Calculated properties

r2SCAN with HSE06 band edges predicts that tungsten at an interstitial site (W_i) in ceria (CeO2) (remark: a lower state may be missing; a further charge may be stable) has an upper limit of the stable charge-state range of 6 e and a lowest stable charge state of 1 e.

HSE06-D3(BJ)//r2SCAN+rVV10 gives the reaction Cl* + H* → HCl(g) (recombinative desorption) at two neighbouring top atoms (Si-Cl and Si-H) on otherwise H-covered Si(111) (1.15 nm² cell) (remark: r2SCAN+rVV10 missed its lab check on barriers; the saddle may be that of another motion) an activation energy of 3.10 eV, a reverse activation energy from the adsorbed products of 0.03 eV and a max(E_j − E_i) over all states i and later states j of the reaction path, including the desorbed state of 3.18 eV.

DFT (r2SCAN) gives a beryllium substitutional on nickel (Be_Ni) in beta-NiAl (remark: not checked against measurements) a triply degenerate eigenvalue of the elastic dipole tensor (> 0 for dilatation of the crystal) of -0.2 eV.

LAK on r2SCAN geometries gives an O atom (bonded to 1 Ga and 3 Zn; 3.22 Å from the defect) at an O vacancy holding one H (charge +1; as H on metal; the missing O was bonded to 1 In, 2 Ga and 1 Zn; nearest metals Ga at 2.0 Å, Ga at 2.2 Å, Zn at 2.2 Å, In at 2.6 Å and Ga at 2.9 Å) in amorphous In-Ga-Zn oxide (In:Ga:Zn = 2:3:1) (remark: such values missed their lab check; a learned potential made the glass; includes a lasting rearrangement of the glass) a ¹⁷O QCC (C_Q) of -1.60 MHz.